First-principles data

- GaN (gallium nitride), gallium-site vacancy next to gallium-site indium (VGa–InGa), charge 0, spin 3/2, about Cs symmetry, nucleus: N with 3 Ga at 1.92 to 1.93 Å, 3.61 Å from the atom with the most spin, mean of 2 alike: r2SCAN on HSE06 geometries (remark: in a test radical the isotropic part was over 25% off the all-electron value) isotropic hyperfine parameter A$_{iso}$ of ¹⁴N 19.6 MHz, nitrogen-14 anisotropic hyperfine parameter (A∥ − a)/2 11.7 MHz